DFT results

## TaNI, sheet
LDA results
work function: 3.81 eV

## GeVS2Se2, sheet
PBEsol results
work function: 5.51 eV

## Re1 S1 Se3 W1, 2D sheet
WC results
remark: doubtful
work function: 4.36 eV

## Fe2 P1 Sb1 Se6, 2D sheet
revPBE results
remark: doubtful
work function: 4.78 eV

## Nb1 Te4 W1, 2D sheet, uniaxially strained by +2% along a shortest lattice vector
LDA results
work function: 5.23 eV

## Br4 Co1 Ni1, 2D sheet
WC results
work function: 5.69 eV

## Nb1 S8 Sn3, 2D sheet, in-plane strain: +1%, biaxial
r2SCAN results
work function: 6.04 eV

## S2 Ta1, 2D sheet
LDA results
work function: 6.25 eV